DFT results

Within r2SCAN, Fe3CoMn2 (C2/m) (+0.8% biaxial strain in the (001) plane) is found to have a density of states within about 0.2 eV of the Fermi energy of 1.082 states/eV per atom, a spin polarization P close to the Fermi level of -11.12 % and a largest on-site spin moment of 2.950 Bohr magnetons.